With ωB97X-D3(BJ), we obtain for gaseous Ni(OH)(dmamp)⁺ (doublet, cation of: (1-dimethylamino-2-methyl-2-propoxo)(hydroxo)nickel) a charge on the Ni atom from Hirshfeld population analysis (HPA) of 0.52 e, a charge on the hydroxy group from Hirshfeld population analysis of -0.11 e, a Hirshfeld charge on the 1-dimethylamino-2-methyl-2-propoxo ligand of 0.59 e, a Hirshfeld spin on Ni of 0.68, a Hirshfeld spin population of the OH ligand of 0.13 and a Hirshfeld spin population on the 1-dimethylamino-2-methyl-2-propoxo ligand of 0.18.